Simulation summary

1. bare Ru(0001), Co atom (bonded to 4 C and Co, and to 2 Ru of the surface; one of 2 alike) of intact adsorbed dicobalt hexacarbonyl tert-butylacetylene, coverage 0.63 per nm²: PBEsol ΔSCF on r²SCAN+rVV10 geometries (remark: its lab check passed, but had no case like this; partly dissociated, with a bond stretched by over 18%; its calibration, in a metal, may not carry over; less sure for a transition metal in a compound) Co 2p3/2 BE (vs. E_F, one-point calibration to experiment) 779.25 eV
2. GaAs (gallium arsenide), complex formed by Ga-site Be and the H interstitial, charge 0, atom: Be with 3 As at 2.22 to 2.23 Å, part of the defect: r²SCAN ΔSCF (remark: such values missed their lab check, which had only other elements; one k-point can split like atoms by about 0.3 eV; functionals differ on Be's initial-state shifts) initial-state contribution to the Be 1s core-level shift relative to substitutional Be on the Ga site in charge state -1 0.49 eV, final-state screening term in ΔE_B(Be 1s) relative to Be_Ga(q = -1) 0.17 eV
3. amorphous InGaZnO4 with 6.9 OH per nm², band of the Ga-O stretch of OH bonded to Ga (the lower in wavenumber of 2 such; one mode per cell) at the reacting site before the step O-ZrCl3* + H2O → O-ZrCl2(OH)* + HCl (earlier: ZrCl4 binds at O-H and loses Cl as HCl), 1.2 nm² cell: rev-vdW-DF2 (remark: one small patch, and a learned potential made the glass; other bonds also changed, which the equation doesn't show) average bond length for the stretching mode 1.830 Å
4. the reactant complex of the gas-phase ligand exchange Sb(N(CH3)2)3 + SiH2Cl2 → Sb(N(CH3)2)2Cl + SiH2ClN(CH3)2, singlet: ωB97X-D3(BJ) scissile Sb–N bond distance 2.14 Å, Mayer bond order of the Sb–N bond broken in the reaction 0.63, scissile Si–Cl bond distance 2.10 Å, Mayer bond order of the Si–Cl bond broken in the reaction 0.99, r(Sb–Cl) for the bond made in the reaction 3.20 Å, Mayer bond order of the new Sb–Cl bond made by the reaction 0.10
5. zinc blende Si0.5Ge0.5, complex formed by the O interstitial and the O interstitial, an ordered alloy, charge 0, Cs symmetry, atom: one of the defect's two O, with 1 Si and 1 Ge as neighbours: DFT-r2SCAN ω_E (stiffest axis, all other atoms clamped) 868 cm^-1, single-atom vibrational frequency along the axis of intermediate stiffness with all other atoms frozen 422 cm^-1, ν̃_E (softest axis, all other atoms fixed) 186 cm^-1
6. amorphous multicomponent oxide with In, Ga and Zn cations in a mole ratio of 2:3:1, O atom (bonded to 1 Ga and 2 Zn; 3.83 Å from the defect) at an O vacancy (charge +2; the missing O was bonded to 1 In and 2 Ga; nearest metals In at 1.9 Å, Ga at 2.5 Å, Ga at 2.6 Å, Ga at 3.0 Å and Ga at 3.3 Å): HSE06 on r²SCAN geometries (remark: such values missed their lab check; a learned potential made the glass) ¹⁷O quadrupolar coupling constant C_Q 4.75 MHz
7. sapphire (alumina), complex formed by O-site N and a missing O atom, net magnetization 1 μB (q = +2), 0 μB (q = +1), metastable geometry for q = +1: DFT-HSE06 (remark: such values missed their lab check) emission linewidth at 0 K for electron capture by the +2 charge state 0.79 eV
8. GaN (gallium nitride), complex formed by N-site F and N-site P, charge +1, spin 1/2, about C1 symmetry, nucleus: Ga with 4 N at 1.93 to 1.95 Å, 5.17 Å from the atom with the most spin: DD-PBE0 on HSE06 geometries (remark: this charge is never the stable one; the isotropic part lacks core polarization) Fermi contact term for ⁶⁹Ga 47.8 MHz, Ga-69 dipolar hyperfine constant A_dip (A∥ = A_iso + 2A_dip) 3.01 MHz
9. α-cristobalite SiO2(101) with 4.9 single silanols per nm², reaction Ge-O-H* + ZrCl4 → Ge-O-ZrCl3* + HCl (next cycle's ligand exchange; following O-H* + GeCl4 → O-GeCl3* + HCl and then O-GeCl3* + H2O → O-GeCl2(OH)* + HCl and then O-GeCl2(OH)* + H2O → O-GeCl(OH)2* + HCl and then O-GeCl(OH)2* + H2O → O-Ge(OH)3* + HCl; the grafted Ge is bonded to one O of the surface), 1.63 nm² cell: rev-vdW-DF2//r²SCAN+rVV10 (remark: r2SCAN+rVV10 missed its lab check on barriers; a lower path may exist) activation energy from the adsorbed state 0.94 eV, energy of the activated complex with the isolated reactants taken as zero -0.42 eV, ΔE‡_rev (adsorbed products → TS) 0.23 eV, effective barrier with desorption included (largest climb from any state to a later one along the reaction path) 1.16 eV
10. amorphous multicomponent oxide with In, Ga and Zn cations in a mole ratio of 3:2:1, In atom (bonded to 5 O; 3.64 Å from the defect) at interstitial H (charge -1; as H on metal; nearest metals Ga at 1.7 Å, Ga at 1.9 Å, Ga at 2.8 Å, Ga at 2.9 Å and In at 3.3 Å): DFT-r2SCAN (remark: not checked against measurements; a learned potential made the glass; usually not the lowest form at this charge; without the cell's charged background, about 0.2 eV higher per unit of positive charge; with the core hole its sign may differ) In 1s binding energy shift without final-state effects, relative to the In average in the defect-free film 0.13 eV, initial-state ΔBE(In 1s) vs. the same atom without the defect -0.05 eV
11. beta-silicon nitride in P6_3/m, No. 176, complex formed by N-site O and the H interstitial, N site surrounded by 3 Si atoms averaging 1.74 Å away, m_tot(q = -2) = 0 μB, m_tot(q = -3) = 1 μB, q = -2 not in its ground-state configuration: HISS (remark: it has rearranged away from the named sites; one charge is never the lowest (negative U); the pair isn't bound at some charges; such barriers missed their lab check, and real ones can be far lower) classical barrier to electron trapping by the defect in charge state -2, from configuration-coordinate curves 0.20 eV, E_b (Marcus), electron capture, q = -2 0.17 eV
12. gas-phase abstraction channel Co(tmeda)Cl2 + OH → Co(CH3N(CH3)CH2CHN(CH3)CH3)Cl2 + H2O, tmeda: tetramethylethylenediamine: PBE0-D3(BJ)//ωB97X-D3(BJ) (remark: the same calculation in ωB97M-V missed its lab check on activation energies; spin-contaminated; part of the path wasn't followed, so the barrier may be higher; a far lower saddle may exist) activation enthalpy ΔH‡ at 298 K for the triplet pathway from isolated reactants -10.0 kJ/mol
13. AlCl3* dissociation to AlCl2* and Cl* on the Al/Ir-terminated IrAl(110) surface at a preadsorbed F coverage of 9.8 nm⁻², A = 1.02 nm²: harmonic transition-state theory on rev-vdW-DF2 (remark: this method missed its lab check on clean surfaces' barriers; the surface itself rearranges; the layer rearranges into a lower form than its reference; an adsorbed state may be short-lived; it may split as it lands; the layer has a lower arrangement that the search missed; counts from the reactant's rearranged layer; the search may have missed a lower arrangement of the layer; may include a further rebuilding of the surface; may be too fast, as any rise to the separated fragments isn't counted) log10 of the forward rate coefficient in s⁻¹ at 200 °C 11.8, log10 of the forward rate coefficient in s⁻¹ at 300 °C 12.0, log10 of the forward rate coefficient in s⁻¹ at 400 °C 12.1
14. bare Rh(111), ordered monolayer of the phosphonic acid C12H24F3O3P (R-PO(OH)2 → RPO3H* + ½ H2, R = 12,12,12-trifluorododecyl), 4.6 molecules per nm², 2 per cell: rev-vdW-DF2 (remark: this kind of calculation missed its lab check) monolayer thickness (top atom of the uncoated surface to top atom of the molecules, excluding H) 17.3 Å
15. hydroxylated wurtzite ZnO(0001) with 5.6 bridging OH/nm², reaction O-H* + O-Zn(OH)* → (O)2Zn* + H2O (condensation; following O-H* + ZnMe2 → O-ZnMe* + CH4 and then O-ZnMe* + H2O → O-Zn(OH)* + CH4; the grafted Zn is bonded to one O and one OH of the surface), surface supercell of 1.08 nm²: transition-state theory on r²SCAN+rVV10 (remark: not checked against measurements; may be largely strain; the polar slab has an unscreened field; the products lie above the transition state) log10 of the rate coefficient for crossing the barrier, in s⁻¹, at 100 °C -3.5, log10 of the rate coefficient for crossing the barrier, in s⁻¹, at 200 °C -0.2, log10 of the rate coefficient for crossing the barrier, in s⁻¹, at 300 °C 2.0, log10 of the rate coefficient for crossing the barrier, in s⁻¹, at 400 °C 3.5
16. monoclinic hafnium oxide in P2_1/c, No. 14, Hf-site Tc, charge -2, spin 1/2, about C1 symmetry, nucleus: O with 3 Hf at 2.08 to 2.12 Å, 2.66 Å from the atom with the most spin: r²SCAN on HSE06 geometries (remark: in a test radical the isotropic part was over 25% off the all-electron value) ¹⁷O A_iso -35.4 MHz, A_dip(¹⁷O) (A∥ = A_iso + 2A_dip) -6.23 MHz